| formula | symmetry | system | theory | remark | result |
|---|---|---|---|---|---|
| gaseous V(O)Me2 | - | name: dimethyloxovanadium | binary-encounter-Bethe (BEB) theory on G0W0 levels//ωB97X-D3(BJ) | not checked against measurements | total electron impact ionisation cross-section at 70 eV 12.2 Å²; total electron impact ionisation cross-section at 100 eV 12.0 Å²; total electron impact ionisation cross-section at 200 eV 9.83 Å²; total electron impact ionisation cross-section at 500 eV 5.93 Å²; total electron impact ionisation cross-section at 1000 eV 3.64 Å² |
| corundum (Al2O3) | - | C_O–La_Al center, charge -1, spin 1/2, about C1 symmetry, nucleus: Al with 5 O at 1.84 to 2.07 Å and 1 C at 1.91 Å, 1.91 Å from the atom with the most spin | HSE06 hybrid DFT | the isotropic part lacks core polarization | a_iso(²⁷Al) -39.8 MHz; ²⁷Al dipolar hyperfine coupling b (A∥ = a_iso + 2b) 2.44 MHz |
| monoclinic O2Zr | - | Cr_Zr, charge 0, spin 1, about C1 symmetry, nucleus: Zr with 7 O at 2.06 to 2.28 Å, 3.27 Å from the atom with the most spin | PBEsol on HSE06 geometries | hardly checked against measurements for such a metal; the isotropic part lacks core polarization | axial hyperfine parameter b of ⁹¹Zr (defined by A∥ = a + 2b) -0.63 MHz |
| zinc-blende SiGe | F-43m | B on Ge's site next to a vacancy of Ge, an ordered alloy, net spin 0 μB at charge -1 and 1 μB at charge -2, in a metastable form at charge -1 | HSE06 hybrid DFT | the same atoms are lower as another defect; the spin is unsure; the pair isn't bound at some charges; such values missed their lab check | relaxation energy in charge state -1, from the equilibrium geometry of charge state -2 0.19 eV; Huang–Rhys factor on the q = -1 potential energy surface, starting from the q = -2 structure 8.2; 1D effective phonon energy ħΩ, charge -1, -1/-2 CCD 23 meV; relaxation energy in charge state -2, from the equilibrium geometry of charge state -1 0.16 eV; Huang–Rhys factor on the q = -2 potential energy surface, starting from the q = -1 structure 7.0; 1D effective phonon energy ħΩ, charge -2, -1/-2 CCD 23 meV |